{"formula": "4H-SiC", "sg": "P63mc", "case": "Rh on Si's site, on the 2b site with 4 C neighbours at a mean 1.89 Å", "xc": "HSE06", "d_min(Rh–C), q = -2 [Å]": 2.07, "displacement of Rh from the lattice site in charge state -2 [Å]": 0.01}